First-principles data

Calculations on the gas-phase reaction WF6 + cyclo[CH2SiH2CH2SiH2] → W(CH2SiH2CH2SiH2F)F5 (second reactant: a molecular model of a carbosilane ring of two Si; surface modeled: a low-k organosilicate) with r²SCAN-D4//ωB97X-D3(BJ) (remark: not checked against measurements) yield a heat of reaction ΔH at 298 K of -59.4 kJ mol⁻¹.
Calculations on the gas-phase reaction Sn(OiPr)2 → SnH(OiPr) + Me2CO with ωB97M-V//PBE0-D3(BJ) (remark: not checked against measurements) yield a heat of reaction at 298 K (ΔH, negative if exothermic) of 136.2 kJ mol⁻¹, a ΔG_r at 298 K and 1 bar of 83 kJ mol⁻¹, a ΔG_r at 500 K and 1 bar of 44 kJ mol⁻¹ and a ΔG_r at 700 K and 1 bar of 5 kJ mol⁻¹.
Calculations on the gas-phase reaction ZrCl3(NiPr2) → ZrCl3(NHiPr) + propene with ωB97M(2)//PBE0-D3(BJ) (remark: not checked against measurements) yield a heat of reaction at 298 K (ΔH, negative if exothermic) of 86.3 kJ mol⁻¹.
Calculations on the gas-phase reaction La(OtBu)3 → La(OH)(OtBu)2 + Me2C=CH2 with r²SCAN-D4//PBE0-D3(BJ) (remark: not checked against measurements) yield a heat of reaction at 298 K (ΔH, negative if exothermic) of 71.5 kJ mol⁻¹.
Calculations on the gas-phase reaction NO → N + O with r²SCAN-D4//PBE0-D3(BJ) (remark: not checked against measurements) yield a ΔH_rxn at 298 K of 627.1 kJ mol⁻¹.
Calculations on the gas-phase reaction AlMe2Cl + NH3 → AlMeCl(NH2) + CH4 with r²SCAN-D4//PBE0-D3(BJ) (remark: not checked against measurements) yield a heat of reaction at 298 K (ΔH, negative if exothermic) of -97.8 kJ mol⁻¹.
With r²SCAN-D4//PBE0-D3(BJ), we obtain for the gas-phase reaction Al(C2H5)2F → Al(C2H5)2 + F (remark: not checked against measurements) a ΔH_rxn at 298 K of 654.8 kJ mol⁻¹.
With PW6B95-D3(BJ)//ωB97X-D3(BJ), we obtain for the TiBr3 + CH3Br abstraction channel of the gas-phase TiBr4 + CH3 reaction (remark: the same calculation in ωB97M-V missed its lab check on transition metals' reaction enthalpies) a heat of reaction ΔH at 298 K of 0.4 kJ mol⁻¹.
Calculations on the gas-phase reaction Ru(CH2CHCH2)2(cod) → Ru(cyclo[CH2CH2CHCHCH2CHCHCH])(CH2CHCH2) + CH3CHCH2 (cod: 1,5-cyclooctadiene) with PBE0-D3(BJ) (remark: not checked against measurements) yield a ΔH_rxn at 298 K of 120.9 kJ mol⁻¹ and an entropy change of the reaction at 298 K and 1 bar of 221 J/(mol K).
Calculations on the gas-phase reaction HF + cyclo[CH2SiH2CH2SiH2] → CH3SiH2CH2SiH2F (second reactant: a molecular model of a carbosilane ring of two Si; surface modeled: a low-k organosilicate) with PW6B95-D3(BJ)//ωB97X-D3(BJ) (remark: not checked against measurements) yield a heat of reaction ΔH at 298 K of -210.1 kJ mol⁻¹.
Calculations on the gas-phase reaction Si(CH3)2(N(CH3)2)2 + cyclo[OSiH2OSiH2] → Si(CH3)2(N(CH3)2)(OSiH2OSiH2N(CH3)2) (second reactant: a molecular model of a siloxane ring of two Si; surface modeled: silica) with PW6B95-D3(BJ)//ωB97X-D3(BJ) (remark: not checked against measurements) yield a heat of reaction ΔH at 298 K of -161.0 kJ mol⁻¹.
Calculations on the gas-phase ligand exchange Si(CH3)3(N(CH3)2) + SiH3N(CH3)2 → Si(CH3)2(N(CH3)2)2 + SiH3CH3 with PW6B95-D3(BJ)//ωB97X-D3(BJ) (remark: not checked against measurements) yield a heat of reaction ΔH at 298 K of -20.1 kJ mol⁻¹.
Calculations on the gas-phase reaction AlI3 + H2S → AlI2(SH) + HI with ωB97M(2)//PBE0-D3(BJ) (remark: not checked against measurements) yield a heat of reaction at 298 K (ΔH, negative if exothermic) of 33.8 kJ mol⁻¹.
Calculations on the gas-phase insertion Si2H6 + SiH2 → Si3H8 with PBE0-D3(BJ)//ωB97X-D3(BJ) yield a heat of reaction ΔH at 298 K of -253.0 kJ mol⁻¹.
Calculations on the gas-phase reaction Nb(OEt)5 + NH3 → Nb(NH2)(OEt)4 + EtOH with ωB97M(2)//PBE0-D3(BJ) (remark: not checked against measurements) yield a heat of reaction at 298 K (ΔH, negative if exothermic) of 53.3 kJ mol⁻¹.
With ωB97M-V//ωB97X-D3(BJ), we obtain for the gas-phase oxidative addition Ru(Me-amd)2(CO) + SiH4 → RuH(Me-amd)2(SiH3)(CO) (Me-amd: N,N'-dimethylacetamidinate) (remark: this method missed its lab check on transition metals' reaction enthalpies; a species has a lower, rearranged form; the bond is only partly broken in the product) a heat of reaction ΔH at 298 K of -104.3 kJ mol⁻¹, a ΔG_r at 1 bar and 100 °C of -40.5 kJ mol⁻¹, a ΔG_r at 1 bar and 200 °C of -24.3 kJ mol⁻¹, a ΔG_r at 1 bar and 300 °C of -8.4 kJ mol⁻¹ and a ΔG_r at 1 bar and 400 °C of 7.2 kJ mol⁻¹.
Calculations on the gas-phase reaction Ta(OEt)5 + NH3 → Ta(NH2)(OEt)4 + EtOH with CCSD(T)//PBE0-D3(BJ) (remark: not checked against measurements) yield a heat of reaction at 298 K (ΔH, negative if exothermic) of 53.4 kJ mol⁻¹.
With ωB97M(2)//PBE0-D3(BJ), we obtain for the gas-phase reaction Al(EtCp)(CH3)2 → Al(EtCp) + C2H6 (remark: not checked against measurements) a ΔH_rxn at 298 K of 43.1 kJ mol⁻¹.
Calculations on the gas-phase reaction Ta(NtBu)(OiPr)3 → Ta(NtBu)(OH)(OiPr)2 + propene with ωB97M-V//PBE0-D3(BJ) (remark: not checked against measurements) yield a heat of reaction at 298 K (ΔH, negative if exothermic) of 74.1 kJ mol⁻¹, a ΔG_r at 298 K and 1 bar of 14 kJ mol⁻¹, a ΔG_r at 500 K and 1 bar of -29 kJ mol⁻¹ and a ΔG_r at 700 K and 1 bar of -72 kJ mol⁻¹.
Calculations on the gas-phase abstraction Ir(EtCp)(cod) + CH3 → Ir(cyclo[C(CHCH3)CHCHCHCH])(cod) + CH4 (cod: 1,5-cyclooctadiene) with r²SCAN-D4//ωB97X-D3(BJ) (remark: the same calculation in ωB97M-V missed its lab check on transition metals' reaction enthalpies) yield a heat of reaction ΔH at 298 K of -72.3 kJ mol⁻¹.
With PBE0-D3(BJ), we obtain for the gas-phase reaction Ti(C5Me5)(OMe)3 + H2O → Ti(C5Me5)(OH)(OMe)2 + MeOH (remark: not checked against measurements) a heat of reaction at 298 K (ΔH, negative if exothermic) of 10.4 kJ mol⁻¹ and a ΔrS(298 K, 1 bar) of 17 J/(mol K).
Calculations on the gas-phase ligand exchange Mo(N(CH3)2)4 + SiH2Cl2 → Mo(N(CH3)2)3Cl + SiH2ClN(CH3)2 with r²SCAN-D4//ωB97X-D3(BJ) (remark: not checked against measurements) yield a heat of reaction ΔH at 298 K of -43.4 kJ mol⁻¹.
With ωB97M(2)//PBE0-D3(BJ), we obtain for the gas-phase reaction Ag(OtBu) → Ag(OH) + Me2C=CH2 (remark: not checked against measurements) a heat of reaction at 298 K (ΔH, negative if exothermic) of 68.5 kJ mol⁻¹.
With CCSD(T)//ωB97X-D3(BJ), we obtain for the reaction of Pt(CH2CHCH2)2 with Si2H6 to form Pt(CH2CHCH2)(SiH3) and SiH3CH2CHCH2 in the gas phase (remark: not checked against measurements) a heat of reaction ΔH at 298 K of 65.7 kJ mol⁻¹.
Calculations on the gas-phase reaction Ni(CH2CHCH2)Cp → Ni + cyclo[CH(CH2CHCH2)CHCHCHCH] with PBE0-D3(BJ) (remark: not checked against measurements; a ground state's spin is unsure) yield a ΔH_rxn at 298 K of 327.2 kJ mol⁻¹ and an entropy change of the reaction at 298 K and 1 bar of 160 J/(mol K).
Calculations on the gas-phase reaction HfI4 + Si(NH2)4 → Hf(NHSi(NH2)3)I3 + HI (second reactant: a molecular model of an amino group; surface modeled: silicon nitride) with ωB97M-V//ωB97X-D3(BJ) (remark: not checked against measurements; the pair has a much lower bound form, so the molecule may stay on the site instead; the new group bends back onto the metal, which a surface may not allow) yield a heat of reaction ΔH at 298 K of -32.4 kJ mol⁻¹, a ΔG_r at 1 bar and 100 °C of -28.7 kJ mol⁻¹, a ΔG_r at 1 bar and 200 °C of -27.3 kJ mol⁻¹, a ΔG_r at 1 bar and 300 °C of -26.0 kJ mol⁻¹ and a ΔG_r at 1 bar and 400 °C of -24.7 kJ mol⁻¹.
Calculations on the gas-phase oxidative-addition reaction [Ir(acac)(CO)] + HCl → [IrH(acac)Cl(CO)] (acac: acetylacetonate) with PW6B95-D3(BJ)//ωB97X-D3(BJ) (remark: the same calculation in ωB97M-V missed its lab check on transition metals' reaction enthalpies) yield a heat of reaction ΔH at 298 K of -194.4 kJ mol⁻¹.
Calculations on the gas-phase reaction HfCp2Me2 + NH3 → HfCpMe2(NH2) + CpH with PBE0-D3(BJ) (remark: not checked against measurements) yield a heat of reaction at 298 K (ΔH, negative if exothermic) of 89.0 kJ mol⁻¹ and a ΔrS(298 K, 1 bar) of 57 J/(mol K).
Calculations on the gas-phase reaction HfCl3(NEtMe) → HfHCl3 + MeN=CHMe with CCSD(T)//PBE0-D3(BJ) (remark: not checked against measurements) yield a heat of reaction at 298 K (ΔH, negative if exothermic) of 217.1 kJ mol⁻¹.
With r²SCAN-D4//ωB97X-D3(BJ), we obtain for the gas-phase reaction SiCl(CH3)3 + Si(OSiH3)3 → Si(CH3)3 + SiCl(OSiH3)3 (second reactant: a molecular model of an E′ centre, which is a threefold Si with an unpaired electron; surface modeled: silica) (remark: not checked against measurements) a heat of reaction ΔH at 298 K of -4.1 kJ mol⁻¹.
Calculations on the gas-phase reaction WHBr5 → WBr4 + HBr with CCSD(T)//PBE0-D3(BJ) (remark: not checked against measurements) yield a heat of reaction at 298 K (ΔH, negative if exothermic) of -18.8 kJ mol⁻¹.
With ωB97M(2)//PBE0-D3(BJ), we obtain for the gas-phase reaction AlH2(CH3O) → AlH(CH3O) + H (remark: not checked against measurements) a ΔH_rxn at 298 K of 355.5 kJ mol⁻¹.